Computed values

Q: What does r²SCAN+rVV10 give for the etch step (*O)3Zr(OH) + HF(g) + H2O(g) → (*O)3ZrF + H2O(g) + H2O(g) (HF replacing OH, with H2O as the proton's relay; Zr in place of the reacting Si atom) on OH-terminated SiO<sub>2</sub>(101) (α-cristobalite, single silanols, 4.9 OH nm⁻²) (in-plane cell area of 1.63 nm²) (remark: the saddle covers only a later part of the step; the saddle may be that of another motion; so low a frequency is only rough)?
A: The lower limit on the imaginary-mode frequency ν<sub>i</sub> at the saddle point is 84 cm⁻¹.

Task: estimate the r²SCAN+rVV10 result for the etch step (*Si)3Si• + BCl3(g) → (*Si)3SiCl + BCl2(g) (the dangling bond taking Cl from BCl3) on Si(111) with a monolayer of H (one on each outermost Si atom) (in-plane cell area of 1.15 nm²) (remark: so low a frequency is only rough).
Answer: lower limit on the imaginary-mode frequency ν<sub>i</sub> at the saddle point 198 cm⁻¹